DFT results

Task: estimate the PET-MAD-S 1.6 (machine-learned potential) result for orthorhombic Mo2W in Fmmm.
Answer: V/N 15.9 Å³ per atom

Q: What does PBEsol give for the (001) surface plane of monoclinic KSbSe2 in P2/c (12.5 Å thick)?
A: The E_vac − E_CBM is 4.00 eV.

Q: What does PBEsol give for a (11-20) film of AlSb (about 11 Å thick, with As for the outermost Sb)?
A: The ⟨d_NN⟩ is 2.531 Å, the thickness t measured between outermost atomic centres is 8.535 Å and the nearest-neighbour distance from a substitution site to the rest of the slab is 2.425 Å.

Task: estimate the PBE result for monoclinic VNbTa2O10 in Pm (remark: doubtful).
Answer: CBM effective mass 1.82 mₑ

Q: What does optB88-vdW give for the (0001) surface plane of corundum V2O3 in R-3c (4.7 Å thick)?
A: The work function φ is 2.95 eV.
When V2O3 (R-3c) is measured, the work function is 4.9 eV (average for clean surface).

Task: estimate the LDA result for monoclinic ordered BiAsSe0.5Te2.5 in P2/m (remark: doubtful: it includes the strain energy of another functional's geometry).
Answer: formation energy from the elements -0.09 eV per atom

Task: estimate the r2SCAN result for orthorhombic ordered PdGe0.5Si0.5 in Pmn21 (remark: doubtful: it includes the strain energy of another functional's geometry).
Answer: formation energy from the elements -0.46 eV per atom

Task: estimate the revPBE result for VTaC2 in P-6.
Answer: DOS within ~0.4 eV of E_F 0.565 states/eV per atom

Task: estimate the PBE result for the (001) surface of rock-salt ScN in Fm-3m (17.9 Å film).
Answer: DOS within ~0.2 eV of E_F 0.018 states/eV per atom

Task: estimate the PBEsol result for a Sn_{Al} center in rhombohedral AlScO3 in R3c (sublattice concentration 1/8).
Answer: total spin magnetic moment of the cell 1 Bohr magnetons and maximum local spin moment 0.290 Bohr magnetons

Q: What does PBE+SOC give for a Ti_{Ta} center in C11b Ni2Ta (doped with 20% titanium)?
A: The DOS within ~0.4 eV of E_F is 0.487 states/eV per atom.

Task: estimate the PBE result for a film, in (0001) orientation, of Ti (approximately 14 Å thick, with Ag on the outermost Ti sites).
Answer: computed electronic band gap 0.00 eV

Q: What does PET-OMat-S+D3(BJ) (machine-learned potential) give for a Vac_{Cd}[0] center (site 5 of 6) in monoclinic Cd6SSe5 in Cm (supercell size: 24 atoms, reference: pure elements)?
A: The ΔE_f is 3.45 eV.

Task: estimate the PBE+D3(BJ) result for a Bi_{Te} center (site 1 of 2) in trigonal ordered W0.25Mo0.75Se1.5Te0.5 in P3m1 (sublattice concentration 1/6) (remark: doubtful).
Answer: total spin magnetic moment of the cell 0.297 Bohr magnetons and maximum local spin moment 0.046 Bohr magnetons

Q: What does PET-MAD-S 1.6 (machine-learned potential) give for hexagonal Ge3Sn3P5N3 in P-6 (remark: doubtful: the cell and its end members may not have kept one structure)?
A: The ΔH_mix relative to Ge3Sn3N8 (P-6) and Ge3Sn3P8 (P-6) is 283.6 meV/atom.

Q: What does SevenNet-l3i5 (machine-learned potential) give for the (111) surface of L12 Ni3Fe in Pm-3m (8.1 Å film)?
A: The surface formation energy is 1.87 J m⁻².

Q: What does HSE06@PBE give for trigonal ordered In0.5Ga0.5Se in P-3m1?
A: The computed direct band gap is 1.072 eV.

Q: What does PBE give for cubic ReCrCaSrO6 in F-43m (remark: doubtful)?
A: The formation energy from the elements is -2.26 eV per atom.

Q: What does PBE0@PBE give for the (010) surface plane of monoclinic GaBAl2As2Sb2 in Cm (10.0 Å thick)?
A: The valence band maximum below the vacuum level is 5.73 eV.

Q: What does PBE give for monoclinic CoFeW4B4 in C2/m?
A: The formation energy from the elements is -0.44 eV per atom.

Task: estimate the revPBE result for the (010) surface plane of orthorhombic PdSi (3.5 Å thick).
Answer: DOS within ~0.2 eV of E_F 0.500 states/eV per atom

Q: What does PBEsol give for hexagonal Re2N in P63/mmc?
A: The DOS within ~0.4 eV of E_F is 0.389 states/eV per atom.

Q: What does r2SCAN+rVV10 give for romarchite (SnO) (remark: doubtful: it includes the strain energy of another functional's geometry)?
A: The formation energy from the elements is -1.49 eV per atom.
In the lab, it shows a formation enthalpy of -285.8 kJ/mol (romarchite).

Q: What does PET-OMat-S (machine-learned potential) give for an In_{Sc}[0] center (site 3 of 3) in monoclinic InSc5N6 in P2/m (supercell size: 24 atoms, reference: pure elements)?
A: The ΔE_f is 4.62 eV.